DFT results

With r2SCAN+rVV10, we obtain for a shorted capacitor of wurtzite Al0.67Sc0.33N (0001) between Ti-ended TiC(111) electrodes (8 cation planes thick, ordered alloy with zigzag chains of the rarer cation, rock-salt TiC strained to fit the film, abrupt single-domain model, at the interface that the polarization points toward) (remark: not checked against measurements; the electrode is strained by up to 7.1%) an interfacial Sc–Ti contact density (Sc in the film, Ti in the electrode) of 10.9 per nm², a d$_{min}$(Sc_film–Ti_electrode) of 3.06 Å and an average Sc(film)–Ti(electrode) bond length of 3.06 Å.
With r2SCAN+rVV10, we obtain for a shorted capacitor of wurtzite Al0.67Sc0.33N (0001) between Ti-ended TiN(111) electrodes (8 cation planes thick, ordered alloy with zigzag chains of the rarer cation, rock-salt TiN strained to fit the film, abrupt single-domain model, with 2/3 N added for each outermost cation at its top interface, polarized away from the top interface, at the interface that the polarization points away from) (remark: not checked against measurements; the electrode is strained by up to 5.6%; an electrode reconstructed) an interfacial Sc–Ti contact density (Sc in the film, Ti in the electrode) of 3.6 per nm², a d$_{min}$(Sc_film–Ti_electrode) of 3.04 Å and an average Sc(film)–Ti(electrode) bond length of 3.04 Å.
Calculations on a shorted capacitor of wurtzite Al0.67Sc0.33N (0001) on Pt(111) and under Ti-ended TiN(111) (8 cation planes thick, ordered alloy with zigzag chains of the rarer cation, fcc Pt and rock-salt TiN strained to fit the film, abrupt single-domain model, polarized away from the top interface, at the interface that the polarization points away from) with r2SCAN+rVV10 (remark: not checked against measurements; the top electrode is strained by up to 5.6%) yield an interfacial Sc–Ti contact density (Sc in the film, Ti in the electrode) of 14.5 per nm², a d$_{min}$(Sc_film–Ti_electrode) of 2.70 Å and an average Sc(film)–Ti(electrode) bond length of 3.18 Å.
With r2SCAN+rVV10, we obtain for a shorted capacitor of wurtzite Al0.67Sc0.33N (0001) on Ti-ended TiN(111) and under Al(111) (8 cation planes thick, ordered alloy with zigzag chains of the rarer cation, rock-salt TiN and fcc Al strained to fit the film, abrupt single-domain model, polarized toward the top interface, at the interface that the polarization points away from) (remark: not checked against measurements; the bottom electrode is strained by up to 5.6%) an interfacial Sc–Ti contact density (Sc in the film, Ti in the electrode) of 14.5 per nm², a d$_{min}$(Sc_film–Ti_electrode) of 2.69 Å and an average Sc(film)–Ti(electrode) bond length of 3.18 Å.
Calculations on a wurtzite Al$_{0.75}$Sc$_{0.25}$N(0001) capacitor with Ti-terminated TiB$_2$(0001) electrodes under short-circuit boundary conditions (8 cation planes thick, ordered alloy with zigzag chains of the rarer cation, AlB2-type TiB2 strained to fit the film, abrupt single-domain model, at the interface that the polarization points toward) with r2SCAN+rVV10 (remark: not checked against measurements; the electrode is strained by up to 6.8%) yield an interfacial Sc–Ti contact density (Sc in the film, Ti in the electrode) of 8.4 per nm², a d$_{min}$(Sc_film–Ti_electrode) of 3.04 Å and an average Sc(film)–Ti(electrode) bond length of 3.05 Å.